Relaxed structures from a DFT study of Sc on Ga's site at the threading edge (a-type) dislocation in GaN (P63mc)

They can include metastable forms and reference structures, such as a clean host or a free molecule. Learned potentials proposed many of the starting structures, and made any amorphous part.

The defect in the dipole's cell (Ga339N340Sc, charge -1, net moment 1 μB), relaxed in r2SCAN:
680
Lattice="27.1054 0 -0.0001 1.511 27.6512 -0.0001 0 0 10.3674" pbc="T T T"
Ga 19.521 1.542 0.001
Ga 16.186 1.61 0.002
Ga 22.863 1.601 0.002
Ga 12.815 1.774 0.002
Ga 26.253 1.762 0.003
Ga 2.559 1.947 0.003
Ga 9.423 1.957 0.003
Ga 5.995 2.133 0
Ga 17.883 4.287 0
Ga 21.161 4.275 0
Ga 14.593 4.384 -0.001
Ga 24.465 4.354 -0.001
Ga 4.122 4.742 0.004
Ga 7.866 4.759 0.004
Ga 19.523 7.011 0
Ga 22.718 7.034 -0.001
Ga 16.336 7.072 0
Ga 1.946 7.354 -0.001
Ga 10.043 7.403 0
Ga 17.975 9.806 0.001
Ga 21.073 9.774 0.001
Ga 14.91 9.938 0.002
Ga 24.163 9.852 0.002
Ga 27.195 10.042 0.003
Ga 11.896 10.129 0.003
Ga 8.969 10.415 -0.001
Ga 16.491 12.682 0
Ga 25.593 12.756 0
Ga 13.5 12.892 0.001
Ga 1.444 13.055 0
Ga 10.526 13.121 0.003
Ga 4.452 13.264 0.002
Ga 7.514 13.284 0.003
Ga 12.075 15.859 0.003
Ga 2.9 15.97 0.003
Ga 9.045 16.011 0.005
Ga 5.97 16.053 0.005
Ga 13.672 18.604 0.001
Ga 1.297 18.683 0.002
Ga 10.609 18.746 0.005
Ga 4.39 18.795 0.005
Ga 7.506 18.815 0.006
Ga 15.41 21.311 0.009
Ga 26.661 21.36 0.008
Ga 2.719 21.5 0.004
Ga 9.099 21.548 0.004
Ga 12.272 21.458 0.004
Ga 5.908 21.564 0.004
Ga 17.439 23.897 -0.001
Ga 24.634 23.921 0
Ga 14.092 24.1 0.003
Ga 27.999 24.127 0.003
Ga 10.786 24.242 0.003
Ga 4.218 24.259 0.003
Ga 7.506 24.297 0.003
Ga 19.338 26.484 0.003
Ga 22.728 26.487 0.003
Ga 15.925 26.669 0.003
Ga 26.157 26.677 0.003
Ga 2.457 26.86 0.004
Ga 12.539 26.854 0.003
Ga 5.839 27.008 0.002
Ga 9.171 27.006 0.002
N 17.977 9.813 1.947
N 21.077 9.778 1.945
N 14.906 9.95 1.95
N 24.169 9.857 1.945
N 11.878 10.143 1.948
N 27.211 10.052 1.945
N 3.036 10.376 1.927
N 8.943 10.418 1.928
N 5.988 10.65 1.905
N 19.525 12.559 1.933
N 22.573 12.581 1.933
N 16.5 12.699 1.942
N 25.583 12.772 1.94
N 13.507 12.911 1.946
N 1.437 13.065 1.939
N 10.532 13.133 1.942
N 4.439 13.292 1.933
N 7.527 13.312 1.934
N 21.036 15.292 1.904
N 18.04 15.421 1.929
N 24.027 15.468 1.93
N 15.077 15.679 1.942
N 26.979 15.779 1.939
N 12.082 15.877 1.945
N 2.89 15.988 1.942
N 9.056 16.029 1.945
N 5.971 16.067 1.944
N 19.569 18.1 1.898
N 22.489 18.121 1.898
N 16.676 18.436 1.927
N 25.379 18.497 1.927
N 13.668 18.621 1.946
N 1.3 18.697 1.944
N 4.391 18.803 1.949
N 10.613 18.758 1.949
N 18.524 21.153 1.937
N 23.53 21.179 1.94
N 19.521 1.523 1.967
N 16.19 1.585 1.969
N 22.86 1.573 1.969
N 26.256 1.734 1.967
N 12.813 1.752 1.968
N 2.565 1.921 1.97
N 9.418 1.935 1.97
N 5.995 2.099 1.977
N 17.882 4.274 1.963
N 21.164 4.26 1.962
N 24.472 4.335 1.964
N 14.587 4.37 1.964
N 0.731 4.5 1.966
N 11.241 4.539 1.967
N 4.169 4.714 1.975
N 7.817 4.733 1.976
N 19.524 7.006 1.956
N 22.732 7.029 1.956
N 16.324 7.071 1.957
N 25.954 7.144 1.957
N 13.121 7.211 1.959
N 2.093 7.362 1.955
N 9.892 7.414 1.957
N 5.212 7.799 1.955
N 6.78 7.809 1.956
N 7.51 18.822 1.95
N 15.436 21.309 1.962
N 26.634 21.353 1.962
N 2.71 21.493 1.957
N 9.103 21.545 1.957
N 12.283 21.457 1.957
N 5.908 21.559 1.957
N 21.032 23.626 1.999
N 17.471 23.89 1.97
N 24.6 23.908 1.97
N 14.104 24.077 1.964
N 27.989 24.098 1.964
N 4.214 24.238 1.963
N 10.792 24.224 1.963
N 7.507 24.282 1.963
N 19.344 26.451 1.976
N 22.721 26.452 1.976
N 15.925 26.644 1.968
N 26.157 26.645 1.968
N 2.456 26.829 1.967
N 12.541 26.828 1.967
N 5.836 26.982 1.969
N 9.175 26.982 1.969
Ga 19.906 19.947 2.406
Ga 22.15 19.967 2.404
Ga 17.849 0.661 2.594
Ga 21.194 0.66 2.594
Ga 14.467 0.828 2.596
Ga 24.591 0.827 2.596
Ga 0.893 1.011 2.597
Ga 11.08 1.012 2.597
Ga 4.31 1.182 2.594
Ga 7.678 1.183 2.594
Ga 16.218 3.433 2.595
Ga 19.52 3.371 2.594
Ga 22.83 3.418 2.595
Ga 12.881 3.591 2.595
Ga 26.186 3.569 2.596
Ga 2.484 3.759 2.6
Ga 9.498 3.776 2.6
Ga 5.995 3.976 2.6
Ga 17.91 6.118 2.595
Ga 21.134 6.103 2.594
Ga 14.687 6.215 2.595
Ga 24.372 6.176 2.594
Ga 0.527 6.336 2.594
Ga 11.45 6.379 2.594
Ga 3.817 6.536 2.596
Ga 8.176 6.557 2.597
Ga 19.52 8.847 2.595
Ga 16.403 8.914 2.597
Ga 22.648 8.868 2.595
Ga 25.755 8.982 2.597
Ga 13.325 9.055 2.599
Ga 1.699 9.188 2.6
Ga 10.292 9.247 2.6
Ga 4.611 9.555 2.594
Ga 7.378 9.571 2.594
Ga 17.98 11.649 2.593
Ga 21.057 11.611 2.59
Ga 24.129 11.693 2.592
Ga 14.945 11.796 2.596
Ga 27.151 11.896 2.594
Ga 11.946 11.996 2.595
Ga 3.007 12.198 2.595
Ga 8.973 12.239 2.596
Ga 5.988 12.406 2.596
Ga 19.513 14.383 2.581
Ga 22.572 14.405 2.581
Ga 16.496 14.537 2.59
Ga 25.583 14.608 2.59
Ga 13.522 14.763 2.592
Ga 1.439 14.898 2.592
Ga 10.528 14.966 2.596
Ga 4.447 15.097 2.597
Ga 7.507 15.117 2.598
Ga 21.037 17.097 2.552
Ga 18.051 17.252 2.57
Ga 24.017 17.298 2.572
Ga 15.122 17.531 2.585
Ga 26.943 17.62 2.586
Ga 12.107 17.715 2.594
Ga 2.868 17.811 2.595
Ga 5.955 17.888 2.597
Ga 9.048 17.853 2.597
Ga 16.936 20.258 2.589
Ga 25.127 20.311 2.592
Ga 1.152 20.519 2.597
Ga 13.822 20.452 2.596
Ga 4.324 20.629 2.596
Ga 10.673 20.588 2.595
Ga 7.503 20.651 2.596
Ga 19.125 22.901 2.588
Ga 22.94 22.922 2.59
Ga 15.729 23.123 2.588
Ga 26.351 23.162 2.589
Ga 2.582 23.319 2.592
Ga 12.412 23.286 2.591
Ga 5.871 23.391 2.593
Ga 9.137 23.379 2.593
Ga 21.032 25.515 2.594
Ga 17.585 25.715 2.591
Ga 24.487 25.73 2.592
Ga 14.191 25.904 2.594
Ga 27.9 25.922 2.595
Ga 4.176 26.074 2.594
Ga 7.506 26.122 2.594
Ga 10.829 26.062 2.594
N 17.913 6.122 4.548
N 21.128 6.109 4.548
N 14.711 6.215 4.547
N 24.348 6.181 4.547
N 0.447 6.327 4.544
N 11.534 6.366 4.545
N 3.561 6.495 4.525
N 8.438 6.514 4.526
N 19.516 8.839 4.539
N 16.404 8.902 4.54
N 22.643 8.861 4.539
N 13.341 9.04 4.54
N 25.74 8.969 4.537
N 1.662 9.168 4.535
N 10.333 9.223 4.537
N 4.539 9.54 4.506
N 7.453 9.556 4.507
N 17.968 11.629 4.532
N 21.056 11.593 4.53
N 24.14 11.673 4.531
N 14.937 11.778 4.537
N 27.158 11.88 4.535
N 11.941 11.974 4.539
N 3.004 12.191 4.526
N 8.978 12.232 4.528
N 5.989 12.37 4.516
N 19.5 14.348 4.514
N 22.588 14.37 4.514
N 16.49 14.524 4.529
N 25.592 14.597 4.528
N 13.513 14.742 4.537
N 1.447 14.886 4.532
N 10.52 14.954 4.536
N 4.455 15.079 4.531
N 7.5 15.1 4.532
N 21.04 17.011 4.47
N 18.076 17.246 4.502
N 23.996 17.293 4.505
N 15.137 17.514 4.534
N 26.93 17.609 4.532
N 12.11 17.703 4.541
N 2.864 17.802 4.538
N 9.045 17.844 4.541
N 5.952 17.881 4.54
N 20.243 19.865 4.486
N 21.815 19.878 4.485
N 17.102 20.247 4.542
N 24.964 20.303 4.545
N 4.307 20.632 4.549
N 10.688 20.587 4.55
N 7.501 20.653 4.549
N 17.845 0.691 4.562
N 21.198 0.692 4.562
N 14.467 0.853 4.56
N 24.59 0.856 4.559
N 0.892 1.039 4.561
N 11.081 1.036 4.561
N 4.315 1.215 4.565
N 7.673 1.214 4.565
N 19.52 3.389 4.556
N 22.829 3.44 4.556
N 16.217 3.451 4.556
N 12.888 3.605 4.556
N 26.178 3.589 4.556
N 2.471 3.773 4.564
N 9.511 3.787 4.564
N 5.996 4.035 4.576
N 13.877 20.448 4.552
N 28.204 20.519 4.551
N 19.192 22.94 4.565
N 22.875 22.962 4.567
N 15.756 23.133 4.554
N 26.324 23.177 4.554
N 2.572 23.335 4.554
N 12.421 23.297 4.555
N 5.868 23.405 4.554
N 9.138 23.39 4.554
N 21.032 25.57 4.582
N 17.593 25.741 4.56
N 24.479 25.758 4.56
N 14.195 25.926 4.559
N 27.895 25.948 4.559
N 4.177 26.1 4.559
N 7.505 26.142 4.558
N 10.826 26.085 4.559
Ga 4.884 7.717 5.09
Ga 7.11 7.732 5.091
Ga 19.652 18.105 5.139
Ga 22.409 18.128 5.145
Ga 19.521 1.543 5.186
Ga 16.189 1.607 5.185
Ga 22.86 1.598 5.186
Ga 12.818 1.771 5.186
Ga 26.25 1.757 5.186
Ga 2.557 1.943 5.186
Ga 9.425 1.953 5.186
Ga 5.995 2.13 5.184
Ga 17.883 4.287 5.184
Ga 21.161 4.276 5.184
Ga 14.594 4.383 5.183
Ga 24.464 4.353 5.183
Ga 0.71 4.513 5.181
Ga 11.263 4.547 5.181
Ga 4.121 4.741 5.188
Ga 7.867 4.758 5.188
Ga 19.523 7.012 5.184
Ga 22.718 7.035 5.183
Ga 16.336 7.073 5.183
Ga 25.908 7.148 5.182
Ga 13.169 7.209 5.182
Ga 1.944 7.355 5.183
Ga 10.044 7.403 5.183
Ga 17.975 9.808 5.185
Ga 21.073 9.775 5.184
Ga 14.912 9.943 5.186
Ga 24.163 9.853 5.186
Ga 27.192 10.047 5.186
Ga 11.897 10.131 5.187
Ga 3.011 10.377 5.182
Ga 8.969 10.416 5.183
Ga 5.99 10.576 5.172
Ga 19.519 12.548 5.181
Ga 22.578 12.571 5.182
Ga 16.498 12.695 5.183
Ga 25.586 12.769 5.183
Ga 13.502 12.896 5.185
Ga 1.442 13.059 5.184
Ga 10.528 13.123 5.187
Ga 4.451 13.266 5.186
Ga 7.514 13.286 5.187
Ga 21.038 15.265 5.173
Ga 18.054 15.428 5.174
Ga 24.016 15.475 5.175
Ga 15.078 15.665 5.183
Ga 26.98 15.77 5.183
Ga 12.08 15.862 5.188
Ga 2.895 15.973 5.188
Ga 9.046 16.013 5.19
Ga 5.969 16.054 5.189
Ga 16.729 18.414 5.185
Ga 25.33 18.477 5.187
Ga 13.695 18.603 5.188
Ga 1.275 18.682 5.189
Ga 10.62 18.746 5.19
Ga 4.381 18.795 5.19
Ga 7.506 18.815 5.19
Ga 18.848 21.094 5.16
Ga 23.208 21.117 5.163
Ga 15.555 21.287 5.177
Ga 26.519 21.335 5.178
Ga 2.669 21.493 5.186
Ga 9.111 21.545 5.187
Ga 12.323 21.45 5.186
Ga 5.897 21.561 5.187
Ga 21.032 23.684 5.212
Ga 17.507 23.89 5.18
Ga 24.565 23.91 5.181
Ga 14.127 24.081 5.184
Ga 27.965 24.106 5.184
Ga 10.799 24.234 5.186
Ga 4.206 24.251 5.186
Ga 7.506 24.292 5.186
Ga 19.341 26.481 5.186
Ga 22.724 26.484 5.186
Ga 15.934 26.66 5.187
Ga 26.147 26.666 5.188
Ga 12.547 26.845 5.187
Ga 2.45 26.85 5.187
Ga 5.837 27.003 5.186
Ga 9.173 27.001 5.186
N 19.588 18.095 7.047
N 17.882 4.274 7.146
N 21.164 4.26 7.146
N 24.472 4.335 7.147
N 14.587 4.37 7.148
N 0.731 4.5 7.15
N 19.524 7.006 7.139
N 22.732 7.029 7.139
N 16.324 7.071 7.141
N 25.954 7.145 7.14
N 13.121 7.211 7.142
N 2.092 7.363 7.139
N 9.893 7.414 7.14
N 5.211 7.799 7.138
N 6.78 7.809 7.139
N 17.977 9.812 7.13
N 21.077 9.777 7.128
N 24.169 9.857 7.129
N 14.906 9.951 7.133
N 11.878 10.143 7.132
N 27.21 10.053 7.128
N 3.035 10.376 7.111
N 8.943 10.418 7.112
N 5.988 10.651 7.088
N 19.524 12.557 7.117
N 22.573 12.579 7.116
N 16.502 12.701 7.123
N 25.581 12.775 7.121
N 13.508 12.912 7.13
N 1.436 13.066 7.122
N 10.532 13.133 7.125
N 4.438 13.292 7.117
N 7.527 13.313 7.118
N 21.036 15.283 7.094
N 18.046 15.428 7.105
N 24.02 15.475 7.105
N 15.079 15.681 7.126
N 26.976 15.781 7.123
N 12.084 15.877 7.129
N 2.889 15.989 7.125
N 9.056 16.03 7.128
N 5.971 16.067 7.127
N 22.467 18.124 7.055
N 16.689 18.434 7.121
N 25.366 18.494 7.121
N 13.675 18.62 7.129
N 1.293 18.695 7.128
N 4.388 18.802 7.132
N 7.509 18.822 7.133
N 10.616 18.758 7.133
N 18.604 21.124 7.074
N 23.446 21.147 7.079
N 15.461 21.307 7.12
N 26.609 21.351 7.12
N 2.701 21.492 7.134
N 9.105 21.545 7.138
N 12.292 21.456 7.134
N 5.906 21.559 7.138
N 17.463 23.884 7.141
N 24.608 23.902 7.14
N 14.103 24.074 7.143
N 27.989 24.095 7.143
N 4.214 24.237 7.145
N 10.792 24.223 7.145
N 7.507 24.281 7.146
N 2.456 26.827 7.149
N 12.541 26.826 7.149
N 19.521 1.522 7.153
N 16.19 1.585 7.152
N 22.86 1.573 7.152
N 26.256 1.733 7.15
N 12.813 1.751 7.151
N 2.564 1.921 7.153
N 9.418 1.935 7.154
N 5.995 2.099 7.16
N 11.242 4.539 7.151
N 4.169 4.714 7.159
N 7.817 4.733 7.16
N 21.031 23.617 7.224
N 19.34 26.452 7.157
N 22.726 26.453 7.157
N 15.926 26.641 7.151
N 26.156 26.642 7.151
N 5.836 26.982 7.152
N 9.175 26.981 7.152
Ga 21.036 17.081 7.747
Ga 17.847 0.662 7.78
Ga 21.197 0.662 7.78
Ga 14.467 0.827 7.779
Ga 24.591 0.826 7.779
Ga 0.894 1.01 7.78
Ga 11.079 1.012 7.78
Ga 4.31 1.182 7.777
Ga 7.678 1.183 7.777
Ga 16.217 3.433 7.778
Ga 19.52 3.371 7.779
Ga 22.831 3.419 7.778
Ga 12.881 3.59 7.779
Ga 26.186 3.569 7.779
Ga 2.484 3.759 7.783
Ga 9.498 3.776 7.783
Ga 5.995 3.976 7.784
Ga 17.909 6.118 7.778
Ga 21.134 6.103 7.778
Ga 14.687 6.215 7.778
Ga 24.372 6.176 7.778
Ga 0.527 6.336 7.777
Ga 11.45 6.379 7.778
Ga 3.817 6.537 7.779
Ga 8.176 6.558 7.78
Ga 19.52 8.847 7.779
Ga 16.403 8.914 7.78
Ga 22.648 8.868 7.779
Ga 25.755 8.982 7.781
Ga 13.325 9.056 7.782
Ga 1.699 9.189 7.783
Ga 10.292 9.247 7.784
Ga 4.61 9.555 7.777
Ga 7.378 9.571 7.777
Ga 17.979 11.648 7.777
Ga 21.057 11.61 7.774
Ga 24.13 11.692 7.777
Ga 14.946 11.797 7.778
Ga 27.15 11.898 7.777
Ga 11.947 11.996 7.779
Ga 3.006 12.198 7.779
Ga 8.973 12.24 7.78
Ga 5.987 12.407 7.779
Ga 19.509 14.378 7.769
Ga 22.576 14.4 7.769
Ga 16.5 14.539 7.773
Ga 25.579 14.611 7.773
Ga 13.524 14.763 7.777
Ga 1.437 14.899 7.777
Ga 10.528 14.967 7.779
Ga 4.446 15.097 7.781
Ga 7.507 15.118 7.782
Ga 18.063 17.25 7.773
Ga 24.004 17.296 7.775
Ga 15.126 17.53 7.777
Ga 26.939 17.619 7.779
Ga 12.109 17.716 7.779
Ga 2.865 17.812 7.78
Ga 5.954 17.888 7.78
Ga 9.049 17.854 7.78
Ga 19.81 19.851 7.826
Ga 22.24 19.878 7.844
Ga 16.946 20.262 7.777
Ga 25.116 20.315 7.776
Ga 1.142 20.521 7.77
Ga 13.831 20.454 7.77
Ga 4.32 20.63 7.775
Ga 10.677 20.589 7.775
Ga 7.503 20.651 7.776
Ga 19.064 22.877 7.781
Ga 23.001 22.9 7.781
Ga 15.717 23.12 7.772
Ga 26.363 23.159 7.773
Ga 2.584 23.318 7.774
Ga 12.41 23.285 7.773
Ga 5.871 23.391 7.776
Ga 9.137 23.378 7.775
Ga 21.032 25.543 7.776
Ga 17.583 25.712 7.778
Ga 24.49 25.726 7.779
Ga 14.19 25.903 7.776
Ga 27.901 25.921 7.777
Ga 4.176 26.073 7.776
Ga 7.506 26.122 7.776
Ga 10.828 26.062 7.776
N 19.583 19.782 9.636
N 17.838 0.696 9.747
N 21.204 0.698 9.747
N 14.462 0.86 9.742
N 24.595 0.864 9.742
N 0.896 1.046 9.743
N 11.077 1.043 9.744
N 4.316 1.219 9.748
N 7.672 1.218 9.748
N 19.52 3.389 9.74
N 22.83 3.442 9.739
N 16.216 3.453 9.74
N 12.887 3.608 9.74
N 26.18 3.592 9.739
N 2.472 3.776 9.747
N 9.51 3.789 9.748
N 17.913 6.122 9.732
N 21.128 6.109 9.731
N 14.711 6.215 9.731
N 24.348 6.182 9.73
N 0.448 6.327 9.727
N 11.533 6.366 9.728
N 3.562 6.495 9.708
N 8.438 6.515 9.709
N 19.517 8.838 9.723
N 16.404 8.901 9.724
N 22.643 8.86 9.722
N 13.339 9.037 9.723
N 25.741 8.968 9.721
N 1.664 9.166 9.718
N 10.332 9.222 9.72
N 4.54 9.539 9.689
N 7.453 9.555 9.69
N 17.969 11.627 9.716
N 21.056 11.591 9.713
N 24.139 11.671 9.715
N 14.931 11.769 9.719
N 27.164 11.871 9.717
N 11.939 11.972 9.722
N 3.007 12.188 9.71
N 8.977 12.231 9.712
N 5.99 12.368 9.699
N 19.5 14.349 9.7
N 22.588 14.371 9.7
N 16.472 14.499 9.71
N 25.609 14.573 9.709
N 13.504 14.735 9.721
N 1.455 14.88 9.715
N 10.516 14.95 9.72
N 4.458 15.076 9.714
N 7.5 15.097 9.716
N 21.038 17.046 9.662
N 18.021 17.186 9.694
N 24.048 17.236 9.695
N 15.102 17.5 9.718
N 26.964 17.595 9.717
N 12.093 17.698 9.724
N 2.881 17.797 9.721
N 9.04 17.84 9.724
N 5.956 17.878 9.723
N 22.455 19.824 9.659
N 16.835 20.26 9.717
N 25.228 20.318 9.715
N 13.783 20.449 9.725
N 1.19 20.52 9.724
N 4.336 20.631 9.728
N 10.657 20.586 9.729
N 7.501 20.652 9.73
N 19 22.897 9.731
N 23.07 22.928 9.732
N 15.688 23.15 9.74
N 26.392 23.195 9.739
N 2.596 23.343 9.737
N 12.396 23.304 9.738
N 5.874 23.408 9.737
N 9.131 23.393 9.737
N 21.033 25.606 9.749
N 17.577 25.75 9.745
N 24.497 25.77 9.745
N 14.182 25.94 9.741
N 27.909 25.964 9.74
N 4.183 26.107 9.742
N 7.505 26.146 9.741
N 10.821 26.092 9.742
N 5.996 4.037 9.76
Ga 4.885 7.717 10.274
Ga 7.11 7.732 10.275
Ga 21.038 15.285 10.35
Ga 19.594 18.093 10.344
Ga 22.463 18.125 10.345
Ga 16.697 18.415 10.347
Ga 25.36 18.479 10.348
Ga 18.538 21.088 10.35
Sc 21.033 23.547 10.264
Ga 0.711 4.514 10.365
Ga 11.262 4.548 10.364
Ga 25.908 7.147 10.366
Ga 13.168 7.208 10.366
Ga 3.012 10.375 10.366
Ga 5.99 10.575 10.355
Ga 19.521 12.549 10.365
Ga 22.577 12.572 10.366
Ga 18.032 15.401 10.363
Ga 24.037 15.45 10.364
Ga 15.071 15.658 10.363
Ga 26.987 15.763 10.364
Ga 23.524 21.12 10.354
